Calculated properties

haydeeite (Cl2Cu3H6MgO6)
functional: HSE06 hybrid DFT
remark: doubtful
theoretical largest spacing between adjacent energy levels near the Fermi level: 3.789 eV

tetragonal zircon BiVO4 (I41/amd), Cd substituting for Bi, 1 in 6
functional: r2SCAN+D3(BJ)-ATM
energy of substitution: 2.23 eV

GaHf2Ni2(101) surface (P4/mbm, tetragonal), slab thickness = 11.8 Å
functional: r2SCAN meta-GGA
theoretical band gap: 0.00 eV

As3Ba4PPt8 (C222, orthorhombic)
functional: r2SCAN meta-GGA
average DOS within approximately ±0.4 eV of the Fermi level: 0.351 states/eV per atom
excess enthalpy over a mechanical mixture of I41/amd BaPt2P and I41/amd BaPt2As: -3.863 meV atom⁻¹

hexagonal Pd2Ge (P-62m)
functional: DFT (PBEsol)
compression modulus: 175 GPa

La3Si2N3O4 (I-4m2), neutral La vacancy (12-fold site), 60-atom cell
functional: HSE06 hybrid DFT
remark: doubtful
net spin magnetic moment per cell: 2.999 Bohr magnetons

GeLu2O7Si (Cm, monoclinic), neutral vacancy on the Lu sublattice, 33 atoms/cell
functional: r2SCAN meta-GGA
remark: doubtful
net spin magnetic moment per cell: 1 Bohr magnetons
largest local spin magnetic moment μ_spin: 0.597 Bohr magnetons

PS2Zr2 (R-3m, rhombohedral), I replacing S, 1 out of 14
functional: r2SCAN+D3(BJ)
energy of substitution: 0.57 eV